Relaxed structures from a DFT study of As on N's site at the threading edge (a-type) dislocation in AlN (P63mc)

They can include metastable forms and reference structures, such as a clean host or a free molecule. Learned potentials proposed many of the starting structures, and made any amorphous part.

The defect in the perfect supercell (Al336AsN335, charge +2, net moment 2 μB), relaxed in r2SCAN:
672
Lattice="17.088 -18.8346 0 20.1949 18.8346 0 0 0 9.9566" pbc="T T T"
Al 18.64 -14.297 0
Al 16.787 -16.807 0.145
Al 1.553 -1.282 0.102
Al 3.407 2.028 0.146
N 15.522 -14.332 1.892
N 18.64 -14.33 1.897
N 21.758 -14.332 1.892
N 10.869 -11.657 1.884
N 13.971 -11.647 1.888
N 17.082 -11.647 1.891
N 20.198 -11.647 1.891
N 23.309 -11.646 1.887
N 9.317 -8.97 1.882
N 12.421 -8.962 1.883
N 15.53 -8.96 1.884
N 18.64 -8.96 1.885
N 21.751 -8.96 1.884
N 24.86 -8.961 1.882
N 7.765 -6.282 1.882
N 10.87 -6.276 1.882
N 13.977 -6.273 1.882
N 17.086 -6.273 1.882
N 20.195 -6.273 1.881
N 23.303 -6.273 1.881
N 26.411 -6.275 1.88
N 29.516 -6.279 1.881
N 6.212 -3.594 1.886
N 9.318 -3.587 1.884
N 12.424 -3.585 1.881
N 15.532 -3.585 1.88
N 18.64 -3.585 1.879
N 21.748 -3.585 1.879
N 24.856 -3.586 1.879
N 27.963 -3.587 1.881
N 31.069 -3.589 1.883
N 4.662 -0.901 1.889
N 7.766 -0.895 1.888
N 10.872 -0.896 1.883
N 13.979 -0.896 1.88
N 17.086 -0.897 1.879
N 20.194 -0.897 1.878
N 23.301 -0.897 1.879
N 26.408 -0.897 1.88
N 29.515 -0.897 1.883
N 32.62 -0.897 1.888
N 35.724 -0.902 1.889
N 6.22 1.801 1.887
N 9.324 1.797 1.885
N 12.428 1.794 1.881
N 15.533 1.792 1.879
N 18.64 1.791 1.878
N 21.747 1.791 1.878
N 24.854 1.791 1.879
N 27.959 1.793 1.881
N 31.063 1.795 1.885
N 34.166 1.799 1.887
N 7.771 4.491 1.889
N 10.875 4.486 1.883
N 13.98 4.482 1.88
N 17.086 4.48 1.879
N 20.193 4.479 1.878
N 23.3 4.479 1.879
N 26.407 4.48 1.88
N 29.512 4.484 1.883
N 32.616 4.489 1.889
N 9.324 7.18 1.883
N 12.428 7.175 1.881
N 15.533 7.169 1.879
N 18.639 7.166 1.879
N 21.747 7.165 1.879
N 24.854 7.167 1.88
N 27.96 7.17 1.881
N 10.876 9.868 1.881
N 13.98 9.862 1.88
N 17.085 9.854 1.88
N 20.193 9.852 1.88
N 23.301 9.852 1.881
N 26.408 9.855 1.881
N 18.637 12.537 1.883
N 21.747 12.537 1.884
N 24.856 12.538 1.883
N 15.533 12.55 1.881
N 17.087 15.239 1.885
N 20.19 15.219 1.883
N 23.304 15.22 1.883
N 17.065 -17.016 1.978
N 1.552 -0.933 1.957
N 3.127 1.818 1.978
Al 13.962 -15.233 2.486
Al 17.079 -15.171 2.513
Al 20.201 -15.17 2.513
Al 12.416 -12.545 2.478
Al 15.521 -12.522 2.485
Al 18.64 -12.515 2.485
Al 21.76 -12.521 2.485
Al 10.869 -9.861 2.473
Al 26.412 -9.858 2.472
Al 13.973 -9.847 2.476
Al 17.084 -9.842 2.477
Al 20.197 -9.841 2.477
Al 23.308 -9.845 2.475
Al 9.322 -7.178 2.472
Al 12.425 -7.167 2.472
Al 15.532 -7.162 2.472
Al 18.641 -7.16 2.473
Al 21.75 -7.161 2.472
Al 24.857 -7.165 2.471
Al 27.961 -7.173 2.47
Al 4.675 -4.516 2.478
Al 7.775 -4.495 2.474
Al 10.877 -4.484 2.472
Al 13.981 -4.479 2.471
Al 17.088 -4.476 2.47
Al 20.194 -4.476 2.47
Al 23.301 -4.478 2.47
Al 26.406 -4.481 2.47
Al 29.509 -4.488 2.471
Al 3.154 -1.843 2.492
Al 6.234 -1.81 2.479
Al 9.331 -1.798 2.475
Al 12.432 -1.793 2.471
Al 15.536 -1.791 2.47
Al 18.641 -1.79 2.469
Al 21.747 -1.791 2.469
Al 24.852 -1.793 2.469
Al 27.955 -1.795 2.471
Al 31.056 -1.801 2.474
Al 34.153 -1.812 2.479
Al 1.552 0.89 2.503
Al 4.714 0.872 2.502
Al 7.79 0.895 2.481
Al 10.885 0.897 2.474
Al 13.985 0.897 2.47
Al 17.089 0.896 2.469
Al 20.193 0.896 2.468
Al 23.298 0.895 2.468
Al 26.402 0.895 2.47
Al 29.502 0.894 2.474
Al 32.597 0.892 2.481
Al 35.673 0.871 2.502
Al 6.23 3.603 2.486
Al 9.332 3.593 2.477
Al 12.432 3.588 2.471
Al 15.535 3.585 2.469
Al 18.64 3.583 2.468
Al 21.746 3.582 2.468
Al 24.851 3.583 2.469
Al 27.955 3.585 2.472
Al 31.056 3.59 2.477
Al 7.777 6.292 2.477
Al 10.879 6.282 2.472
Al 13.981 6.275 2.47
Al 17.086 6.27 2.469
Al 20.192 6.268 2.469
Al 23.299 6.269 2.469
Al 26.405 6.271 2.47
Al 29.509 6.278 2.473
Al 12.427 8.968 2.47
Al 15.53 8.959 2.47
Al 18.637 8.954 2.47
Al 21.746 8.953 2.47
Al 24.855 8.955 2.471
Al 27.962 8.961 2.472
Al 17.077 11.64 2.472
Al 20.189 11.635 2.473
Al 23.303 11.636 2.473
Al 26.415 11.642 2.473
Al 13.975 11.653 2.47
Al 15.523 14.337 2.473
Al 18.623 14.317 2.478
Al 21.747 14.316 2.478
Al 20.145 16.991 2.492
N 13.98 -15.245 4.384
N 17.081 -15.204 4.39
N 20.199 -15.204 4.39
N 12.425 -12.553 4.376
N 15.529 -12.539 4.381
N 18.64 -12.541 4.385
N 21.752 -12.539 4.381
N 10.873 -9.865 4.372
N 13.978 -9.855 4.374
N 17.086 -9.854 4.376
N 20.195 -9.853 4.375
N 23.303 -9.854 4.373
N 26.408 -9.863 4.371
N 9.321 -7.177 4.371
N 12.426 -7.17 4.371
N 15.533 -7.167 4.372
N 18.64 -7.166 4.372
N 21.748 -7.167 4.371
N 24.855 -7.169 4.37
N 27.961 -7.174 4.37
N 4.669 -4.503 4.375
N 7.769 -4.489 4.373
N 10.873 -4.483 4.371
N 13.979 -4.48 4.37
N 17.086 -4.479 4.369
N 20.194 -4.479 4.369
N 23.301 -4.48 4.369
N 26.408 -4.482 4.369
N 29.513 -4.486 4.37
N 3.138 -1.829 4.371
N 6.217 -1.8 4.38
N 9.321 -1.795 4.374
N 12.426 -1.793 4.37
N 15.533 -1.792 4.369
N 18.64 -1.791 4.368
N 21.747 -1.792 4.368
N 24.854 -1.793 4.368
N 27.961 -1.794 4.37
N 31.066 -1.797 4.373
N 34.17 -1.801 4.379
N 4.691 0.883 4.383
N 7.774 0.896 4.379
N 10.876 0.896 4.372
N 13.98 0.897 4.369
N 17.086 0.897 4.368
N 20.193 0.896 4.367
N 23.3 0.896 4.368
N 26.407 0.895 4.369
N 29.511 0.895 4.372
N 32.613 0.894 4.379
N 35.696 0.882 4.383
N 6.213 3.59 4.384
N 9.32 3.589 4.375
N 12.426 3.587 4.37
N 15.532 3.585 4.368
N 18.639 3.584 4.367
N 21.747 3.584 4.367
N 24.854 3.584 4.368
N 27.961 3.585 4.371
N 31.067 3.587 4.375
N 7.767 6.283 4.376
N 10.873 6.279 4.372
N 13.978 6.275 4.369
N 17.085 6.273 4.368
N 20.193 6.272 4.368
N 23.301 6.272 4.368
N 26.409 6.273 4.37
N 29.515 6.276 4.372
N 12.425 8.967 4.37
N 15.529 8.962 4.369
N 18.638 8.96 4.369
N 21.747 8.96 4.369
N 24.856 8.961 4.37
N 27.964 8.963 4.37
N 17.08 11.648 4.37
N 20.191 11.647 4.372
N 23.302 11.648 4.372
N 26.413 11.649 4.371
N 13.977 11.655 4.37
N 15.529 14.344 4.372
N 18.63 14.331 4.375
N 21.747 14.337 4.376
N 20.161 17.005 4.37
N 1.552 0.89 4.502
Al 16.999 -16.987 4.893
Al 1.552 -1.022 4.883
Al 3.193 1.848 4.894
Al 15.506 -14.314 4.981
Al 18.64 -14.312 4.993
Al 21.775 -14.313 4.981
Al 10.865 -11.655 4.963
Al 13.966 -11.639 4.966
Al 17.082 -11.634 4.97
Al 20.199 -11.633 4.97
Al 23.315 -11.637 4.966
Al 9.318 -8.971 4.961
Al 12.421 -8.959 4.962
Al 15.53 -8.953 4.964
Al 18.641 -8.951 4.964
Al 21.752 -8.952 4.963
Al 24.861 -8.957 4.961
Al 7.77 -6.287 4.962
Al 10.873 -6.276 4.961
Al 13.979 -6.27 4.961
Al 17.087 -6.267 4.961
Al 20.195 -6.267 4.96
Al 23.303 -6.269 4.96
Al 26.409 -6.274 4.959
Al 29.512 -6.281 4.96
Al 6.223 -3.603 4.966
Al 9.326 -3.591 4.962
Al 12.429 -3.585 4.96
Al 15.535 -3.582 4.959
Al 18.641 -3.582 4.958
Al 21.748 -3.582 4.958
Al 24.854 -3.584 4.958
Al 27.958 -3.588 4.96
Al 31.061 -3.594 4.962
Al 4.68 -0.916 4.982
Al 7.78 -0.902 4.967
Al 10.881 -0.897 4.962
Al 13.984 -0.896 4.959
Al 17.088 -0.895 4.958
Al 20.194 -0.895 4.957
Al 23.299 -0.896 4.958
Al 26.404 -0.898 4.959
Al 29.506 -0.9 4.962
Al 32.607 -0.904 4.966
Al 35.706 -0.917 4.982
Al 6.248 1.802 4.979
Al 9.337 1.798 4.965
Al 12.434 1.795 4.96
Al 15.537 1.793 4.958
Al 18.641 1.792 4.957
Al 21.746 1.791 4.957
Al 24.85 1.791 4.958
Al 27.953 1.792 4.96
Al 31.05 1.795 4.965
Al 34.139 1.801 4.979
Al 7.782 4.496 4.968
Al 10.882 4.488 4.962
Al 13.983 4.482 4.959
Al 17.087 4.479 4.957
Al 20.193 4.477 4.957
Al 23.299 4.478 4.958
Al 26.403 4.48 4.959
Al 29.506 4.485 4.962
Al 32.606 4.494 4.968
Al 9.328 7.183 4.963
Al 12.43 7.175 4.96
Al 15.533 7.168 4.958
Al 18.639 7.164 4.958
Al 21.746 7.163 4.958
Al 24.853 7.165 4.959
Al 27.958 7.17 4.96
Al 17.082 9.85 4.959
Al 20.191 9.846 4.96
Al 23.301 9.847 4.96
Al 10.876 9.868 4.96
Al 13.979 9.86 4.959
Al 26.409 9.852 4.96
Al 15.527 12.545 4.961
Al 18.632 12.528 4.962
Al 21.746 12.527 4.963
Al 24.861 12.529 4.962
Al 17.075 15.229 4.965
Al 20.179 15.198 4.97
Al 23.314 15.198 4.97
Al 1.552 0.873 6.749
N 17.046 -17.012 6.81
N 1.552 -0.978 6.781
N 3.146 1.823 6.811
N 15.524 -14.335 6.876
N 18.64 -14.344 6.891
N 21.756 -14.334 6.876
N 10.869 -11.657 6.862
N 13.971 -11.648 6.864
N 17.085 -11.649 6.869
N 20.195 -11.649 6.869
N 23.309 -11.647 6.863
N 9.317 -8.97 6.86
N 12.421 -8.962 6.861
N 15.53 -8.961 6.863
N 18.64 -8.96 6.863
N 21.75 -8.961 6.862
N 24.859 -8.961 6.86
N 7.765 -6.282 6.861
N 10.87 -6.276 6.86
N 13.977 -6.274 6.86
N 17.086 -6.273 6.86
N 20.194 -6.273 6.859
N 23.303 -6.273 6.859
N 26.411 -6.275 6.858
N 29.516 -6.279 6.859
N 6.212 -3.591 6.865
N 9.318 -3.587 6.861
N 12.425 -3.585 6.86
N 15.532 -3.585 6.858
N 18.64 -3.585 6.858
N 21.748 -3.585 6.857
N 24.856 -3.586 6.858
N 27.963 -3.587 6.859
N 31.068 -3.589 6.861
N 4.65 -0.897 6.884
N 7.763 -0.897 6.866
N 10.871 -0.896 6.861
N 13.979 -0.896 6.859
N 17.086 -0.897 6.857
N 20.194 -0.897 6.857
N 23.301 -0.897 6.857
N 26.408 -0.897 6.858
N 29.516 -0.898 6.861
N 32.623 -0.899 6.866
N 35.737 -0.898 6.884
N 6.218 1.799 6.878
N 9.323 1.796 6.864
N 12.428 1.794 6.859
N 15.533 1.792 6.857
N 18.64 1.791 6.856
N 21.747 1.791 6.856
N 24.854 1.791 6.857
N 27.959 1.792 6.859
N 31.064 1.795 6.864
N 34.169 1.797 6.878
N 7.771 4.491 6.867
N 10.875 4.486 6.861
N 13.98 4.482 6.858
N 17.086 4.48 6.857
N 20.193 4.479 6.856
N 23.3 4.479 6.857
N 26.407 4.48 6.858
N 29.512 4.483 6.862
N 32.616 4.489 6.867
N 9.324 7.179 6.862
N 12.428 7.175 6.859
N 15.533 7.169 6.857
N 18.639 7.166 6.857
N 21.747 7.165 6.857
N 24.854 7.167 6.858
N 27.96 7.17 6.859
N 10.876 9.868 6.859
N 13.98 9.863 6.858
N 17.085 9.854 6.858
N 20.192 9.851 6.859
N 23.301 9.852 6.859
N 26.408 9.855 6.859
N 18.636 12.537 6.859
N 21.747 12.536 6.861
N 24.857 12.537 6.86
N 15.533 12.551 6.86
N 17.087 15.242 6.865
N 20.189 15.218 6.866
N 23.305 15.219 6.866
Al 26.412 -9.858 7.45
Al 9.322 -7.178 7.45
Al 12.425 -7.167 7.45
Al 21.749 -7.161 7.45
Al 24.857 -7.165 7.449
Al 27.961 -7.173 7.448
Al 4.675 -4.516 7.449
Al 10.877 -4.484 7.45
Al 13.981 -4.479 7.449
Al 17.088 -4.476 7.448
Al 20.194 -4.476 7.448
Al 23.301 -4.478 7.448
Al 26.406 -4.481 7.448
Al 29.509 -4.488 7.449
Al 3.116 -1.836 7.449
Al 12.431 -1.793 7.449
Al 15.536 -1.791 7.448
Al 18.641 -1.79 7.447
Al 21.747 -1.791 7.447
Al 24.852 -1.793 7.447
Al 27.956 -1.795 7.449
Al 13.985 0.897 7.448
Al 17.089 0.896 7.447
Al 20.193 0.896 7.446
Al 23.298 0.895 7.447
Al 26.402 0.895 7.448
Al 12.432 3.587 7.449
Al 15.535 3.585 7.447
Al 18.64 3.583 7.446
Al 21.746 3.582 7.446
Al 24.851 3.583 7.447
Al 27.955 3.585 7.449
Al 13.981 6.275 7.448
Al 17.086 6.27 7.447
Al 20.192 6.268 7.447
Al 23.299 6.268 7.447
Al 26.405 6.271 7.448
Al 12.427 8.968 7.448
Al 15.53 8.959 7.448
Al 18.636 8.954 7.448
Al 21.746 8.952 7.448
Al 24.855 8.955 7.448
Al 27.962 8.961 7.449
Al 17.077 11.64 7.449
Al 20.189 11.635 7.449
Al 23.304 11.636 7.449
Al 26.415 11.642 7.449
Al 13.975 11.653 7.449
Al 18.623 14.318 7.449
Al 20.183 16.998 7.449
Al 13.964 -15.234 7.458
Al 17.073 -15.214 7.46
Al 20.207 -15.214 7.46
Al 12.417 -12.545 7.454
Al 15.522 -12.524 7.454
Al 18.64 -12.524 7.465
Al 21.759 -12.523 7.454
Al 10.87 -9.861 7.451
Al 13.973 -9.848 7.452
Al 17.085 -9.843 7.454
Al 20.196 -9.843 7.454
Al 23.308 -9.846 7.451
Al 15.532 -7.162 7.45
Al 18.641 -7.16 7.451
Al 7.775 -4.493 7.452
Al 6.226 -1.806 7.459
Al 9.329 -1.798 7.452
Al 31.058 -1.801 7.452
Al 34.161 -1.808 7.459
Al 4.678 0.897 7.452
Al 7.787 0.894 7.452
Al 10.884 0.897 7.45
Al 29.503 0.894 7.45
Al 32.601 0.891 7.452
Al 35.709 0.896 7.452
Al 6.229 3.603 7.458
Al 9.331 3.592 7.453
Al 31.057 3.589 7.453
Al 7.776 6.292 7.453
Al 10.879 6.282 7.45
Al 29.509 6.277 7.451
Al 15.523 14.339 7.451
Al 21.747 14.315 7.451
As 1.551 0.87 9.22
N 26.409 -9.861 9.35
N 9.322 -7.177 9.349
N 12.425 -7.167 9.349
N 15.532 -7.164 9.35
N 18.64 -7.163 9.35
N 21.748 -7.164 9.349
N 24.857 -7.166 9.348
N 27.961 -7.174 9.348
N 4.688 -4.527 9.348
N 10.874 -4.483 9.349
N 13.98 -4.479 9.348
N 17.086 -4.478 9.348
N 20.194 -4.478 9.347
N 23.301 -4.479 9.347
N 26.408 -4.481 9.347
N 29.512 -4.486 9.348
N 12.427 -1.793 9.349
N 15.533 -1.791 9.347
N 18.64 -1.791 9.346
N 21.747 -1.791 9.346
N 24.854 -1.793 9.347
N 27.96 -1.794 9.348
N 10.879 0.896 9.35
N 13.981 0.897 9.347
N 17.087 0.897 9.346
N 20.193 0.896 9.345
N 23.3 0.896 9.346
N 26.406 0.895 9.347
N 29.508 0.894 9.35
N 12.427 3.586 9.349
N 15.532 3.585 9.346
N 18.639 3.584 9.345
N 21.747 3.584 9.346
N 24.854 3.584 9.347
N 27.96 3.585 9.349
N 10.874 6.279 9.35
N 13.978 6.274 9.347
N 17.084 6.272 9.346
N 20.193 6.271 9.346
N 23.301 6.271 9.347
N 26.409 6.273 9.348
N 12.425 8.967 9.348
N 15.528 8.96 9.347
N 18.636 8.958 9.347
N 21.747 8.958 9.347
N 24.857 8.959 9.348
N 27.965 8.961 9.348
N 17.075 11.64 9.348
N 20.189 11.642 9.35
N 26.419 11.641 9.348
N 13.976 11.655 9.348
N 18.611 14.307 9.348
N 13.972 -15.236 9.364
N 20.24 -15.15 9.369
N 17.04 -15.149 9.369
N 12.423 -12.549 9.354
N 15.518 -12.504 9.353
N 18.64 -12.526 9.362
N 21.763 -12.504 9.353
N 10.873 -9.863 9.35
N 13.973 -9.845 9.351
N 17.086 -9.845 9.354
N 20.195 -9.845 9.353
N 23.307 -9.844 9.35
N 7.772 -4.489 9.351
N 3.145 -1.892 9.36
N 6.215 -1.797 9.358
N 9.322 -1.796 9.352
N 31.065 -1.798 9.351
N 34.172 -1.799 9.358
N 4.688 0.909 9.369
N 7.787 0.891 9.352
N 32.601 0.889 9.352
N 35.699 0.909 9.369
N 6.22 3.6 9.364
N 9.323 3.589 9.353
N 31.065 3.586 9.353
N 7.77 6.288 9.354
N 29.515 6.276 9.35
N 23.305 11.642 9.35
N 15.526 14.344 9.35
N 21.747 14.318 9.356
N 20.155 16.944 9.36
Al 10.862 -11.652 9.941
Al 13.957 -11.622 9.945
Al 17.081 -11.623 9.947
Al 20.2 -11.622 9.947
Al 23.324 -11.621 9.945
Al 9.317 -8.97 9.939
Al 12.418 -8.954 9.941
Al 24.864 -8.952 9.94
Al 15.528 -8.949 9.941
Al 18.641 -8.946 9.942
Al 21.753 -8.948 9.941
Al 7.771 -6.288 9.939
Al 10.873 -6.275 9.939
Al 13.979 -6.269 9.939
Al 17.087 -6.265 9.939
Al 20.195 -6.265 9.938
Al 23.304 -6.267 9.938
Al 26.41 -6.272 9.938
Al 29.512 -6.281 9.938
Al 6.226 -3.605 9.942
Al 9.327 -3.592 9.941
Al 12.43 -3.585 9.938
Al 15.535 -3.582 9.937
Al 18.641 -3.581 9.937
Al 21.748 -3.582 9.936
Al 24.854 -3.584 9.937
Al 27.958 -3.588 9.938
Al 31.059 -3.595 9.94
Al 7.781 -0.905 9.945
Al 10.882 -0.898 9.94
Al 13.984 -0.896 9.937
Al 17.088 -0.895 9.936
Al 20.194 -0.895 9.936
Al 23.299 -0.896 9.936
Al 26.403 -0.898 9.937
Al 29.506 -0.901 9.94
Al 32.606 -0.908 9.945
Al 6.289 1.812 9.95
Al 9.346 1.798 9.943
Al 12.437 1.795 9.939
Al 15.537 1.793 9.936
Al 18.641 1.791 9.935
Al 21.746 1.791 9.935
Al 24.85 1.791 9.936
Al 27.95 1.792 9.939
Al 31.041 1.795 9.943
Al 34.098 1.81 9.95
Al 7.791 4.503 9.947
Al 10.884 4.489 9.94
Al 13.984 4.482 9.937
Al 17.088 4.479 9.936
Al 20.193 4.477 9.936
Al 23.298 4.477 9.936
Al 26.403 4.479 9.938
Al 29.503 4.485 9.941
Al 32.596 4.501 9.947
Al 9.331 7.186 9.941
Al 12.431 7.175 9.938
Al 15.532 7.166 9.937
Al 18.638 7.162 9.936
Al 21.746 7.161 9.937
Al 24.853 7.163 9.937
Al 27.958 7.169 9.939
Al 17.08 9.845 9.938
Al 20.19 9.842 9.938
Al 23.301 9.842 9.938
Al 26.411 9.847 9.939
Al 10.877 9.869 9.938
Al 13.978 9.86 9.937
Al 15.526 12.543 9.938
Al 18.624 12.513 9.941
Al 21.746 12.512 9.942
Al 24.869 12.514 9.941
Al 20.156 15.144 9.942
Al 23.337 15.144 9.942
Al 17.072 15.227 9.942
Al 15.475 -14.258 9.951
Al 21.806 -14.257 9.951
Al 4.67 -0.92 9.951
Al 35.717 -0.921 9.951
